Computed values

compound  symmetry  functional  result
K3ScTa2O8  P-3m1  r2SCAN+SOC  magnitude of the valence-band spin splitting 0.00 meV; valence-band spin-splitting coefficient α 0.00 eV Å; spin-orbit-induced spin splitting in the conduction band 0.00 meV; coefficient α of the linear-in-k spin splitting in the conduction band 0.00 eV Å
MnNiIr2  P4/mmm  r2SCAN meta-GGA  occupation n_3d per Mn atom 5.6; occupied Mn 3d band center relative to the Fermi level -3.01 eV; occupation n_3d per Ni atom 8.7; occupied Ni 3d band center relative to the Fermi level -2.14 eV; occupation n_5d per Ir atom 8.0; occupied Ir 5d band center relative to the Fermi level -3.54 eV